First-principles data

Within transition-state theory on rev-vdW-DF2//r2SCAN+rVV10, the reaction O-Si(OMe)3* + H2O → O-Si(OH)(OMe)2* + MeOH (co-reactant's ligand exchange; following O-H* + Si(OMe)4 → O-Si(OMe)3* + MeOH; the grafted Si is bonded to one O of the surface) on amorphous SiO₂ with 4.1 OH/nm² (periodic surface cell, 1.45 nm²) (remark: r2SCAN+rVV10 missed its lab check on barriers; a higher saddle may lie on the way; one patch of a glass that a learned potential made) is found to have a log₁₀ of the first-order rate constant for reaction from the adsorbed state, in s⁻¹, at 300 °C of 3.0 and a log₁₀ of the first-order rate constant for reaction from the adsorbed state, in s⁻¹, at 400 °C of 4.1.